Computed values

Formula & Space group & Case & Method & Remark & Result & experiment \\
\hline
cubic Eu3CdO4 & Pm-3m, #221 & - & MACE-MPA-0 (machine-learned potential) & - & arithmetic mean of the Voigt and Reuss shear moduli 55.78 GPa; VRH-averaged elastic modulus E 140.3 GPa; elastic stiffness constant C11 182.4 GPa; elastic stiffness constant C12 53.48 GPa; elastic stiffness constant C44 50.64 GPa; isotropic Poisson ratio (VRH) 0.258 & - \\
tetragonal Ba2TiWO6 & P4/mmm, #123 & - & SevenNet-l3i5 (machine-learned potential) & - & bulk modulus K 156 GPa & - \\
monoclinic NbW3S8 & Cm, #8 & -1% strain applied along the [010] axis & r2SCAN+D3(BJ) & - & atomic volume 18.0 Å3/atom & - \\
HfZrMoN3 & P3m1 & - & PBE+D3(BJ)-ATM+SOC & - & formation energy from the elements -1.27 eV/atom & - \\
tetragonal Mn2Co2N & P4/mmm, #123 & (110) plane strained biaxially by +1% & PET-OMat-S (machine-learned potential) & - & atomic volume 10.8 Å3/atom & - \\
hexagonal Ti3Co3Ge2Si & P-62m, #189 & (0001) plane strained biaxially by -1.5% & GGA-PBEsol & - & lattice constant a 5.987 Å; cell parameter along the c axis 3.714 Å; mass per unit volume 7.111 g/cm3; ⟨d_NN⟩ 2.414 Å; minimum distance from Ti to its nearest neighbors 2.571 Å; largest Ti–ligand distance in the first coordination shell 3.079 Å & - \\
cubic ordered Mg0.75Zn0.25O & Pm-3m, #221 & (001) plane strained biaxially by +0.8% & GGA-PBE & - & E_strained − E_unstrained 0.938 meV/atom; average in-plane stress (tensile positive) 2.122 GPa & - \\
trigonal ordered Ga2.5Al2.5C3As & P3m1, #156 & - & GGA-PBEsol & - & atomic volume 13.9 Å3/atom & - \\
Cs2MnFeS4 & Imm2 & - & GGA-PBE & not the ground state & formation energy from the elements -0.88 eV/atom & - \\
tetragonal MgMnTe2 & P-4m2, #115 & - & PBE0 & - & computed energy band gap 3.92 eV & - \\
hexagonal WN (tungsten mononitride) & P63mc, #186 & at p = 8 GPa & GGA-PBE & - & average DOS within approximately ±0.2 eV of the Fermi level 0.670 states/eV per atom; mean Fermi velocity ⟨v_F⟩ 4.015 10⁵ m/s & - \\
trigonal La3Cr5SiO14 & P3, #143 & - & PBE+U & - & lattice constant a 8.115 Å; cell parameter along the c axis 5.351 Å & - \\
sphalerite zinc telluride & - & (001) plane strained biaxially by +0.5% & GGA-PBE & - & mass per unit volume 5.405 g/cm3; ⟨d_NN⟩ 2.680 Å; minimum distance from Zn to its nearest neighbors 2.680 Å; largest Zn–ligand distance in the first coordination shell 2.680 Å; out-of-plane strain ε_⊥ for the (001) orientation -0.533 % & unstrained ZnTe (cubic, F-43m): density 5.636 g/cm³ (single crystal, 298 K) \\
rhombohedral Mg6ZnO7 & R-3m, #166 & (10-10) plane strained biaxially by -1.5% & PET-MAD-S 1.6 (machine-learned potential) & - & atomic volume 9.1 Å3/atom & - \\
monoclinic Ga2B2N3P & Cm, #8 & - & RPBE & - & hole eff. mass (directional harmonic avg.) 0.461 m_0 & - \\
orthorhombic Au2GeS3 & Imm2, #44 & - & LDA & - & computed energy band gap 0.00 eV & - \\
hexagonal MgFBr & P63/mmc, #194 & - & r²SCAN & - & computed direct band gap 4.653 eV & - \\
monoclinic ordered Hf0.5Zr0.5Mo0.5W0.5O4 & P2, #3 & - & GGA-PBEsol & - & mass per unit volume 7.043 g/cm3; ⟨d_NN⟩ 2.000 Å; lattice constant a 5.659 Å; lattice parameter b 5.657 Å; cell parameter along the c axis 5.707 Å; cell angle beta (conventional cell) 119.0 deg & - \\
rhombohedral MnWF6 & R-3, #148 & - & GGA-PBE & - & average DOS within approximately ±0.2 eV of the Fermi level 0.821 states/eV per atom; spin polarization near E_F -100 %; maximum atom-resolved spin moment 4.152 μB & - \\
spinel cadmium gallate & - & (001) plane strained biaxially by -0.5% & GGA-PBEsol & - & static k value 11.6 & - \\
orthorhombic ordered In0.5Al0.25Ga0.25Sb0.75As0.25 & Amm2, #38 & - & LAK & - & formation energy from the elements -0.31 eV/atom & - \\
trigonal ordered Cd0.5Hg0.5S0.5Se0.5 & P3m1, #156 & - & GGA-PBE & - & formation energy from the elements -0.38 eV/atom & - \\
orthorhombic Tl3NbS2Se2 & Fmm2, #42 & (001) plane strained biaxially by -1.2% & GGA-PBEsol & - & lattice constant a 10.33 Å; lattice parameter b 11.11 Å; cell parameter along the c axis 7.783 Å; mass per unit volume 6.904 g/cm3; ⟨d_NN⟩ 2.591 Å; minimum distance from Tl to its nearest neighbors 3.037 Å & - \\
trigonal Mg2CdZn3O6 & P3m1, #156 & (11-20) plane strained biaxially by -1.2% & PET-OMat-S (machine-learned potential) & - & atomic volume 10.4 Å3/atom & - \\
MgGaAlSe4 & I-4 & - & HSE & - & computed energy band gap 3.34 eV & - \\
tetragonal ordered Cd0.2Zn0.8S & I-4m2, #119 & at the lattice parameters of CdZn4Se5 & r²SCAN & - & effective mass of electrons 0.16 m_0 & - \\
tetragonal GeBiGaSe4 & I-4m2, #119 & - & WC & - & average DOS within approximately ±0.2 eV of the Fermi level 0.312 states/eV per atom & - \\
cubic Ag2S (silver sulfide) & Fm-3m, #225 & - & PBE+D3 & - & computed energy band gap 0.00 eV & Ag2S (low-temperature monoclinic, P21/c): band gap 1.0 eV (298 K) \\
monoclinic PbCdSe2 & Cm, #8 & - & HSE06@PBE & - & computed direct band gap 1.424 eV & - \\
trigonal Ti3Ta3Al2C4 & P3m1, #156 & - & MACE-MPA-0 (machine-learned potential) & - & bulk modulus K 193 GPa & - \\
cubic LiLaTiNbO6 & F-43m, #216 & - & GGA-PBEsol & - & formation energy from the elements -2.93 eV/atom & - \\
tetragonal ordered InP0.5As0.5 & P-4m2, #115 & at p = 1 GPa & GFN1-xTB (tight binding) & without LO-TO splitting & highest phonon wavenumber at q = 0 (without LO–TO splitting) 337 cm^-1 & - \\